First-principles data

| Formula | Symmetry | Theory | Result |
|---|---|---|---|
| A15 Zr3Au | Pm-3n | DFT-PBE | density of states within about 0.2 eV of the Fermi level 1.092 states/eV per atom |
| ordered Cd0.5Zn0.5Te | P-4m2, no. 115 | DFT-PBE | calculated smallest direct gap 0.923 eV |